Simulation summary

With r2SCAN+rVV10, we obtain for w-Al$_{0.67}$Sc$_{0.33}$N:La with La at 8.33% of cation sites ((0001) film at -3% biaxial strain, one quasi-random Al28Sc16La4N48 cell) a mean Born effective charge of nitrogen at right angles to the c axis of -2.91 e and a mean Z*$_{∥}$(N), parallel to c of -3.01 e.